yttrium hafnate (space group Cmmm, #65) by HSE06 -> theoretical least direct gap 3.51 eV, density 7.66 g/cm³, energy above competing phases 191 meV/atom
NaMoSi2O6 (space group P-1, #2) by r²SCAN -> net magnetic moment 0.20 μB/atom
SrThZn4Si4 (space group P4/mmm, #123) by r2SCAN+rVV10 -> theoretical band gap 0.00 eV
Ba2Pt2Ge (space group Fdd2, #43) by PBE -> volume 26.5 Å³/atom
K2PtPb (space group Cmcm, #63) by PBE -> theoretical band gap 0.00 eV
CoOsF6 (space group R-3) by r2SCAN+U -> net magnetic moment 0.12 μB/atom
Ti5ZnIn3 (space group P63/mcm) by PBE -> density 6.47 g/cm³, energy above competing phases 35 meV/atom, cohesive energy 3.95 eV/atom, states at Fermi level 1.11 per eV per atom
CaBi2S4 (space group R-3m, #166) by r2SCAN+rVV10 -> theoretical excess of a free layer's least direct gap over its band gap 0.27 eV, depth of a free layer's highest filled level below the vacuum's 6.76 eV, step in the vacuum level across a free layer 0.00 eV, theoretical excess of a free layer's band gap over the crystal's 0.46 eV, net moment of a free layer 0 μB per nm²
AlSbSe2S (space group Pnma, #62) by r2SCAN+rVV10 -> net magnetic moment 0.00 μB/atom
Na2AuSb (space group Cmcm, #63) by r²SCAN -> density 5.89 g/cm³, energy above competing phases -54 meV/atom, cohesive energy 2.58 eV/atom
Cs4BiBr3 (space group C2/m, #12) by r2SCAN, of the electrons alone, at long wavelengths -> refractive index 2.008, birefringence 0.354
Ni3SbO6 (space group P1, #1) by r2SCAN+U -> largest atomic moment 1.68 μB, magnetisation 0.00 T, lead of parallel spins over the best other order -6 meV per magnetic atom
SrCuSF (space group P4/nmm, #129) by r²SCAN -> net magnetic moment 0.00 μB/atom
OsBeSi (space group Fdd2, #43) by r²SCAN -> volume 11.3 Å³/atom
LiMnO(AsO4) (space group P-1) by r2SCAN+U -> volume 10.3 Å³/atom
NaMnCrF6 (space group P-421m, #113) by r2SCAN+U -> net magnetic moment 0.00 μB/atom; vs expt.: NaMnCrF6 (phase not stated): saturation moment per atom 0.67 μB (4.2 K)